With HISS, we obtain for a (11-20) slab of Cs3K2AuAs2 (R-3m) (8.9 Å thick film) an ionization energy of 2.44 eV.

With SOGGA, we obtain for BaFeO3 (Pm-3m) a density of states within about 0.4 eV of the Fermi level of 0.260 states/eV per atom, a spin polarisation near the Fermi level of -23.53 % and a largest spin moment on one atom of 2.832 μB.

Calculations on a (100) slab of plutonium oxyfluoride (PuOF) (P4/nmm) (5.9 Å thick film) with DFT-r2SCAN yield an ionization energy of 1.93 eV.

With DFT-r2SCAN, we obtain for Li_{i}[0] in BeB2C2 (Pmmn) (40-atom simulation cell) a calculated widest gap near the Fermi level of 0.233 eV and a calculated gap between filled and empty levels of 0.000 eV.

With HSE06+D3, we obtain for Ta2Se5 (Pmmn) a volume of 33.3 Å³ per atom.

With DFT-r2SCAN, we obtain for Ag2CdSnSTe3 (Cm) a calculated widest gap near the Fermi level of 0.206 eV and a calculated gap between filled and empty levels of 0.195 eV.

With DFT-HSE06, we obtain for Cr_{Ge} in germanium (Ge) (P-3m1) (substitution level 1/36) (remark: doubtful) a substitution energy of 2.07 eV.

With DFT-PBEsol, we obtain for a (010) slab of InGaAl3As5 (Cm) (8.1 Å thick film) a surface energy of 0.71 J/m².